formula & symmetry & system & functional & ω at 50% κ_ph accumulation [1/cm] & ω at 90% κ_ph accumulation [1/cm] \\
\hline
half-Heusler TiRhSb & - & at T = 600 K & r2SCAN & 70 & 137 \\
Ca3BiAs & #59 & at T = 300 K & r2SCAN+rVV10 & 51 & 172 \\
Ca2LuRuO6 & #14 & at T = 300 K & r2SCAN & 57 & 178 \\
Mg2MoO4(SeO3) & #4 & at T = 300 K & r2SCAN & 44 & 178 \\